tetragonal BaCaY₂F₁₀ (space group #139) by HSE06 hybrid DFT => calculated least direct gap 8.95 eV
monoclinic Ba₃SrZrW₃O₆N₆ (space group #9) by HSE06 hybrid DFT => calculated least direct gap 3.15 eV, calculated band gap with spin-orbit coupling 1.75 eV